Calculated properties

Task: estimate the phonons at Γ and the response to a field (r2SCAN) result for AgZn3InS5 (space group P1).
Answer: static dielectric constant used in AMSET 8.9 and effective polar phonon frequency in energy units 38 meV

Q: What does phonons at Γ and the response to a field (r2SCAN+rVV10) give for Sb2TeS2 (space group R3m)?
A: The static dielectric constant used in AMSET is 217.5 and the effective polar phonon frequency in energy units is 25 meV.

Task: estimate the phonons at Γ and the response to a field (r2SCAN+rVV10) result for In2AlSb3 (space group I-4m2).
Answer: static dielectric constant used in AMSET 14.6 and effective polar phonon frequency in energy units 24 meV

Task: estimate the phonons at Γ and the response to a field (r2SCAN+rVV10) result for Be4Te3Se (space group P-4m2).
Answer: static dielectric constant used in AMSET 8.1 and effective polar phonon frequency in energy units 62 meV

Task: estimate the phonons at Γ and the response to a field (r2SCAN+rVV10) result for K2GeSe4 (space group P21/c).
Answer: static dielectric constant used in AMSET 7.7 and effective polar phonon frequency in energy units 18 meV

Q: What does phonons at Γ and the response to a field (r2SCAN+rVV10) give for ordered ReSe0.5S1.5 (space group P-1)?
A: The static dielectric constant used in AMSET is 11.5 and the effective polar phonon frequency in energy units is 36 meV.